Simulation summary

| Compound | System | Method | Remark | Interaction energy (2.4 Å apart) [eV] | Interaction energy (2.6 Å apart) [eV] | Interaction energy (2.8 Å apart) [eV] |
|---|---|---|---|---|---|---|
| isolated neutral Nb–Hg atom pair | pair energy minus the sum of the isolated-atom energies, lowest state found | scalar-relativistic r2SCAN | not checked against measurements | 0.203 | -0.283 | -0.429 |